Simulation summary

orthorhombic SnNi3(100) slab (Pmmn), t_film = 6.3 Å by GGA-PBE (remark: doubtful) -> density of electronic states g(E) within roughly 0.2 eV on either side of the Fermi level 1.179 states/eV per atom
monoclinic Zn7HgTe8 (Pm) by GGA-PBE -> heat of formation -0.34 eV per atom